DFT results

When HfSiO4 (Cmmm) is calculated with GW (G₀W₀@PBE), the calculated energy gap is 3.85 eV. Experiment gives HfSiO4 (amorphous) a band gap of 6.0 eV.

We ran HSE06 on Sc2GeSiO7 (#8) and found that its calculated energy gap is 6.40 eV.